Calculated properties

Calculations on the recoil ejection of Si(CH3) from the surface of Si(111), with one CH3 on each top Si atom (kick along the outward normal to the group Si(CH3) as a whole, which has 3 Si-Si bonds to the surface and whose Si lies 2.30 Å below the highest atom, 1.15 nm² cell at 0 K, one trajectory after a recoil of 8.971 eV) with r2SCAN molecular dynamics yield a gain in potential energy (at 120.76 fs) of 7.27 eV and a gain in potential energy (at 152.26 fs) of 7.30 eV.

Calculations on the recoil ejection of Cl from the surface of initially clean W(110) surface with Cl at a coverage of 4.7 × 10¹⁴ cm⁻² (kick along the outward normal to the Cl atom, which has 3 Cl-W bonds to the surface and is outermost, 0.85 nm² cell at 0 K, one trajectory after a recoil of 4.457 eV) with r2SCAN molecular dynamics yield a gain in potential energy (at 10.52 fs) of 0.63 eV, a gain in potential energy (at 23.13 fs) of 1.64 eV, a gain in potential energy (at 38.07 fs) of 2.46 eV, a gain in potential energy (at 52.86 fs) of 2.96 eV, a gain in potential energy (at 73.99 fs) of 3.36 eV and a gain in potential energy (at 98.76 fs) of 3.59 eV.